First-principles data

Zn2SeS (P-4m2) | vdW-DF3-opt2 | energy of mixing from ZnS and ZnSe in the F-43m structure 10.07 meV/atom
ordered ZnSe0.25S0.75 (P-43m) | HSE06 (remark: doubtful: it includes the strain energy of another functional's geometry) | energy of mixing from ZnS and ZnSe in the F-43m structure 7.156 meV/atom